crystal & system & method & remark & result \\
\hline
clean Mo(110) surface & reaction [C8H17O3P]H* + MoCl5 → [C8H17O3P]MoCl4* + HCl at a full inhibitor layer of octylphosphonic acid (bound by OctPO3H2 → PC8H18O3* + ½ H2; 5.9 per nm²), slab cell with a surface area of 1.54 nm² & optB88-vdW//r2SCAN+rVV10 & not checked against measurements; from a constrained structure, not a true saddle; the adsorbed precursor is ionized, so this holds only at about one per cell & reaction barrier from the adsorbed state 8.28 eV \\
clean Cu(110) surface & reaction MoCl5 → MoCl4* + Cl*, slab cell with a surface area of 1.08 nm² & optB88-vdW//r2SCAN+rVV10 & r2SCAN+rVV10 missed its lab check on barriers; the saddle may be that of another motion & reaction barrier from the adsorbed state 0.23 eV; E$_{TS}$ relative to the separated reactants -3.63 eV \\
Si(100)-(2×1), with one H on each dimer atom, carrying the product of Si-H* + Mo(NMe2)4 → Si-Mo(NMe2)3* + HNMe2 & reaction Mo(NMe2)3* + H2 → MoH(NMe2)2* + HNMe2, 1.18 nm² cell & optB88-vdW//r2SCAN+rVV10 & not checked against measurements; a lower path may exist; the precursor's own reaction is doubtful & reaction barrier from the adsorbed state 1.16 eV; E$_{TS}$ relative to the separated reactants 0.94 eV \\
amorphous MoO3 with 4.1 OH per nm² (a model of molybdenum's native oxide), carrying the product of O-H* + Ru(EtCp)(NC4H4) → O-Ru(EtCp)* + pyrrole & reaction Ru(EtCp)* + H2 → RuH(EtCp)* + H* (with that H on an atom that held the fragment), slab cell with a surface area of 1.46 nm² & rev-vdW-DF2//r2SCAN+rVV10 & not checked against measurements; from a constrained structure, not a true saddle; one patch of a glass that a learned potential made; the precursor's own reaction is doubtful & reaction barrier from the adsorbed state 0.72 eV; E$_{TS}$ relative to the separated reactants 0.63 eV \\
amorphous HfO2 with 6.7 OH per nm², carrying the product of O-H* + Ru(C6H6)(chd) → O-Ru(C6H6)(chd·H)* & reaction Ru(C6H6)(chd·H)* + H2 → Ru(chd·H)(H2)* + C6H6 (with the co-reactant's H-H bond parted), 1.19 nm² cell & optB88-vdW//r2SCAN+rVV10 & not checked against measurements; a lower path may exist; a structure isn't fully relaxed; one patch of a glass that a learned potential made; the saddle may be that of another motion & reaction barrier from the adsorbed state 1.35 eV; E$_{TS}$ relative to the separated reactants 1.19 eV \\
bare TiN(100) slab & reaction C2H5S* → C2H4 + S* + H* at a full inhibitor layer of diethyl sulfide (bound by Et2S → C2H5S* + C2H5*; 2.2 per nm²), slab cell with a surface area of 1.78 nm² & RPBE//r2SCAN+rVV10 & r2SCAN+rVV10 missed its lab check on layers' densities and losses & reaction barrier 1.97 eV; reaction energy to the adsorbed products 1.54 eV; energy change of reaction, with the gaseous product released from the surface 0.96 eV; product desorption energy -0.58 eV \\
methylated amorphous SiO2 (a model of SiOCH), with 2.8 Si-CH3 and 1.4 OH per nm², carrying the product of O-H* + MoCp2H2 → O-MoH2(C5H5)* + CpH & reaction MoH2(C5H5)* + H2 → MoH3(C5H5)* + H* (with that H on an atom that held the fragment), slab cell with a surface area of 1.45 nm² & r2SCAN+rVV10 & not checked against measurements; one patch of a glass that a learned potential made; the slab may have a lower form & reaction barrier from the adsorbed state 1.49 eV; E$_{TS}$ relative to the separated reactants 1.19 eV; reaction energy to the adsorbed products, relative to the separated reactants 1.08 eV \\
β-Si3N4(0001) with 6.0 OH and 6.0 NH per nm², carrying the product of O-H* + Ru(acac)2(CO)2 → O-Ru(acac)(CO)2* + Hacac & reaction Ru(acac)(CO)2* + H2 → RuH(CO)2* + Hacac, slab cell with a surface area of 1.50 nm² & rev-vdW-DF2//r2SCAN+rVV10 & not checked against measurements; the precursor's own reaction is doubtful; the slab has a lower form & reaction barrier from the adsorbed state 0.75 eV; E$_{TS}$ relative to the separated reactants 0.42 eV; reaction energy to the adsorbed products, relative to the separated reactants -0.54 eV; net reaction energy with reactants and products at infinite separation 0.68 eV; product desorption energy 1.23 eV \\